Computed values

crystal; symmetry; system; functional; theoretical band gap [eV]
Ti4CrPd3; P4/mmm; (110) surface, 4.1 Å film; PBEsol+DMFT; 0.00